Calculated properties

1. ZrTa2AlC2 (space group P6_3/mmc): r2SCAN magnetization M 0.00 μB per atom